formula; symmetry; system; method; calculated E_gap [eV]
orthorhombic WMoTe4; Pmn21, no. 31; 2D slab, number of layers: 2; r2SCAN+D3(BJ); 0.00